Computed values

## hexagonal La2O3 (P-3m1), Fe on La's site, charge +2, spin 7/2, about Cs symmetry, nucleus: La with 8 O at 2.35 to 2.85 Å, 4.2 Å from the atom with the most spin
HSE06 results
remark: hardly checked against measurements for such a metal; the isotropic part lacks core polarization
principal ¹³⁹La hyperfine coupling of smallest magnitude: -3.25 MHz
lanthanum-139 principal hyperfine constant A2 (second largest in magnitude): -3.45 MHz
largest-magnitude principal value of the ¹³⁹La hyperfine tensor: -3.69 MHz